- amorphous Al2SiO5, one He atom, at one cell's bottleneck, in a ring of 3 Al, 3 Si and 6 O atoms, centred 1.71 Å from the nearest atom of the undisturbed glass, closest contact He to O 2.24 Å: r²SCAN on r²SCAN+rVV10 geometries (remark: not checked against measurements; a learned potential made the glass) percolation barrier for permeation through the glass, measured from the free gas 0.76 eV, diffusion activation energy E_D (maximum along the most favourable pathway through the glass, measured from the most stable site) 0.68 eV
- non-crystalline AlN, one He atom, diffusion bottleneck in one simulation cell, ring of 4 Al + 4 N, center 1.69 Å from the nearest unperturbed host atom, closest contact d(He–Al) = 1.80 Å: r²SCAN on r²SCAN+rVV10 geometries (remark: not checked against measurements; a learned potential made the glass; bonds of the glass change; counted from a lower form of the glass) percolation barrier for permeation through the glass, measured from the free gas 2.45 eV, diffusion activation energy E_D (maximum along the most favourable pathway through the glass, measured from the most stable site) 1.84 eV
- non-crystalline Nb2O5, one Ne atom: PBE0-D3(BJ) on r²SCAN+rVV10 geometries (remark: not checked against measurements; a learned potential made the glass; in some cells the top is approximate, as no saddle converged) activation energy for permeation, from the gas phase to the top of the easiest path through the glass (median of 5 cells) 1.06 eV, migration barrier from the lowest-energy site to the highest saddle point on the most favorable path through the glass, median across 5 simulation cells 1.13 eV
- non-crystalline GeS2, one Ar atom, at the limiting aperture of a single model cell, centered 2.34 Å from the closest atom of the undeformed glass, with a nearest contact of 3.11 Å from diffusant Ar to network S: PBE0-D3(BJ) on r²SCAN+rVV10 geometries (remark: not checked against measurements; a learned potential made the glass; what the saddle joins is unconfirmed; the barrier is only a lower bound for its path) percolation barrier for permeation through the glass, measured from the free gas 0.66 eV, diffusion activation energy E_D (maximum along the most favourable pathway through the glass, measured from the most stable site) 0.84 eV
- hydrogenated amorphous silicon nitride (SiN:H) with 20% H (modelled as Si44N62H26), one H2 molecule: r²SCAN on r²SCAN+rVV10 geometries (remark: not checked against measurements; the glass is a bond-switching model) activation energy for permeation, from the gas phase to the top of the easiest path through the glass (median of 5 cells) 1.02 eV, migration barrier from the lowest-energy site to the highest saddle point on the most favorable path through the glass, median across 5 simulation cells 0.90 eV
- amorphous organosilica (SiCOH) with a quarter of its siloxane linkages replaced by Si-CH2-Si (represented by Si32C16O48H32), one H2 molecule, bottleneck in one amorphous cell, ringed by 8 Si, 2 C and 6 O atoms, centred 1.54 Å from the closest atom of the unperturbed matrix, shortest contact d(H–H) = 2.17 Å: PBE0-D3(BJ) on r²SCAN+rVV10 geometries (remark: not checked against measurements; the glass is a bond-switching model; the top is approximate, as no saddle converged) percolation barrier for permeation through the glass, measured from the free gas 0.21 eV, diffusion activation energy E_D (maximum along the most favourable pathway through the glass, measured from the most stable site) 0.36 eV
- densified non-crystalline SiO2, one Xe atom: r²SCAN+rVV10 (remark: not checked against measurements; the glass is a bond-switching model) activation energy for permeation, from the gas phase to the top of the easiest path through the glass (median of 5 cells) 4.49 eV, gas permeation activation barrier with zero-point vibrational energy (free gas to the highest point on the easiest path through the amorphous matrix, median for 5 cells) 4.50 eV, migration barrier from the lowest-energy site to the highest saddle point on the most favorable path through the glass, median across 5 simulation cells 3.88 eV, migration energy E_m including zero-point energy (highest point of the easiest path across the glass, relative to the most stable site, 5-cell median) 3.88 eV
- non-crystalline HfSiO4, one He atom, at the migration bottleneck of one glass model, inside a ring with 2 Hf, 4 Si and 6 O members, centred 1.93 Å from the nearest atom before gas insertion, tightest contact 2.18 Å from guest He to host O: PBE0-D3(BJ) on r²SCAN+rVV10 geometries (remark: not checked against measurements; a learned potential made the glass) percolation barrier for permeation through the glass, measured from the free gas 0.51 eV, diffusion activation energy E_D (maximum along the most favourable pathway through the glass, measured from the most stable site) 0.54 eV
- a-SiC:H with 42 at.% H (modeled as Si40C44H60), one Ne atom, at the limiting aperture of a single model cell, centered 1.37 Å from the closest atom of the undeformed glass, with a nearest contact of 2.03 Å from diffusant Ne to network H: r²SCAN+rVV10 (remark: not checked against measurements; the glass is a bond-switching model) percolation barrier for permeation through the glass, measured from the free gas 0.36 eV, diffusion activation energy E_D (maximum along the most favourable pathway through the glass, measured from the most stable site) 0.49 eV, ΔZPE (permeation barrier) 0.02 eV
- non-crystalline Al2O3, one H2 molecule: r²SCAN on r²SCAN+rVV10 geometries (remark: not checked against measurements; a learned potential made the glass) activation energy for permeation, from the gas phase to the top of the easiest path through the glass (median of 5 cells) 2.14 eV, migration barrier from the lowest-energy site to the highest saddle point on the most favorable path through the glass, median across 5 simulation cells 1.84 eV
- SiO2 glass with six Si atoms per OH group (represented by Si36O75H6), one Ne atom, bottleneck of one cell, ring = 12 Si + 12 O, d(bottleneck center–nearest atom) = 2.45 Å in the unperturbed host, guest–host d_min = 2.58 Å for Ne···O: r²SCAN on r²SCAN+rVV10 geometries (remark: not checked against measurements; the glass is a bond-switching model) percolation barrier for permeation through the glass, measured from the free gas 0.12 eV, diffusion activation energy E_D (maximum along the most favourable pathway through the glass, measured from the most stable site) 0.19 eV
- non-crystalline Si4O5N2, one triplet O2 molecule, one simulation cell's bottleneck, Si7N3O4 ring, centered 2.1 Å from the closest atom of the pristine glass, closest contact O···O = 2.40 Å: r²SCAN on r²SCAN+rVV10 geometries (remark: not checked against measurements; a learned potential made the glass; the search can miss sites where the gas takes an electron or reacts) percolation barrier for permeation through the glass, measured from the free gas 1.96 eV, diffusion activation energy E_D (maximum along the most favourable pathway through the glass, measured from the most stable site) 1.92 eV
- hydrogenated amorphous carbon (a-C:H, 36 at.% H, C96H54 cell), one Kr atom: PBE0-D3(BJ) on r²SCAN+rVV10 geometries (remark: not checked against measurements; the glass is a bond-switching model) activation energy for permeation, from the gas phase to the top of the easiest path through the glass (median of 5 cells) 2.69 eV, migration barrier from the lowest-energy site to the highest saddle point on the most favorable path through the glass, median across 5 simulation cells 2.69 eV
- organosilicate glass (SiCOH) with one methyl group to each Si (modelled as Si22C22O33H66), one CO2 molecule: r²SCAN+rVV10 (remark: not checked against measurements; the glass is a bond-switching model; in some cells a lower path may be missing, or one of the path's saddles is unconfirmed, so the barrier may be too low, or the gas only turns or shifts at the saddle) activation energy for permeation, from the gas phase to the top of the easiest path through the glass (median of 5 cells) 0.01 eV, gas permeation activation barrier with zero-point vibrational energy (free gas to the highest point on the easiest path through the amorphous matrix, median for 5 cells) 0.03 eV, migration barrier from the lowest-energy site to the highest saddle point on the most favorable path through the glass, median across 5 simulation cells 0.42 eV, migration energy E_m including zero-point energy (highest point of the easiest path across the glass, relative to the most stable site, 5-cell median) 0.41 eV
- non-crystalline SiOCN with 11 atom % H (represented by Si40O40N18C10H14), one NO molecule, at the limiting aperture of a single model cell, centered 1.88 Å from the closest atom of the undeformed glass, with a nearest contact of 2.02 Å from diffusant N to network H: r²SCAN+rVV10 (remark: not checked against measurements; the glass is a bond-switching model; the search can miss sites where the gas takes an electron or reacts; the gas only turns or shifts at the saddle) percolation barrier for permeation through the glass, measured from the free gas -0.02 eV, diffusion activation energy E_D (maximum along the most favourable pathway through the glass, measured from the most stable site) 0.35 eV, ΔZPE (permeation barrier) 0.04 eV
- Si27C18O45H54 model of porous organosilicate glass (SiCOH) with two methyls for every three silicon atoms, one He atom, at the limiting aperture of a single model cell, centered 2.55 Å from the closest atom of the undeformed glass, with a nearest contact of 2.63 Å from diffusant He to network H: rev-vdW-DF2 on r²SCAN+rVV10 geometries (remark: not checked against measurements; the glass is a bond-switching model) percolation barrier for permeation through the glass, measured from the free gas -0.02 eV, diffusion activation energy E_D (maximum along the most favourable pathway through the glass, measured from the most stable site) 0.02 eV